Q: What does SevenNet-l3i5 (machine-learned potential) give for Lu₂B (Fm3̄m, cubic)?
A: The formation enthalpy is -0.05 eV per atom.

Q: What does DFT (r2SCAN) give for ZnLuPO (R3̄m, rhombohedral)?
A: The formation enthalpy is -2.03 eV per atom.

Q: What does revTPSS give for SnRh₂Mn (I4/mmm, tetragonal) (remark: doubtful: it includes the strain energy of another functional's geometry)?
A: The formation enthalpy is -0.53 eV per atom.

Task: estimate the RPA@r²SCAN result for ordered Sr₀.₅Ca₀.₅O₂ (C2, monoclinic).
Answer: formation enthalpy -2.17 eV per atom

Task: estimate the DFT (LDA) result for calcium magnesium silicide (CaMgSi) (P4/nmm, tetragonal).
Answer: formation enthalpy -0.46 eV per atom

Q: What does r²SCAN+SOC give for TaW₃N₄ (Pm, monoclinic)?
A: The formation enthalpy is -0.27 eV per atom.

Task: estimate the DFT (r2SCAN) result for TiMo2 (Cmcm).
Answer: formation enthalpy -0.13 eV per atom

Q: What does DFT (r2SCAN) give for NiFrH (Cmcm, orthorhombic)?
A: The formation enthalpy is 0.11 eV per atom.

Q: What does SCAN give for sulvanite-type copper vanadium telluride?
A: The formation enthalpy is -0.28 eV per atom.

Q: What does hybrid DFT (HSE06) give for Au₂PtTi (P4/mmm, tetragonal)?
A: The formation enthalpy is -0.40 eV per atom.

Q: What does LAK give for ordered Cd₀.₈Zn₀.₂Se₀.₂Te₀.₈ (R3m, rhombohedral) (remark: doubtful: it includes the strain energy of another functional's geometry)?
A: The formation enthalpy is -0.63 eV per atom.

Task: estimate the rVV10 result for PtV₂S₂Se₄ (P3m1, trigonal).
Answer: formation enthalpy -0.58 eV per atom